Calculated properties

With PBEsol + non-self-consistent spin-orbit coupling on rescaled r2SCAN geometries, we obtain for an unsupported 1.11-nm-thick nanosheet with (111) faces, made of cubic Ir [Fm-3m] (5-atomic-layer slab, ordered H adsorption on the top side at a coverage of 7.8 × 10¹⁴ atoms/cm², conduction along [10-1] at 300 K) (remark: not checked against measurements) a ballistic conductance per width (Fermi level shifted by -0.2 eV) of 19.8 G₀/nm, a ballistic conductance per width (Fermi level shifted by -0.1 eV) of 20.1 G₀/nm, a ballistic conductance per width (Fermi level shifted by +0.1 eV) of 19.2 G₀/nm and a ballistic conductance per width (Fermi level shifted by +0.2 eV) of 18.2 G₀/nm.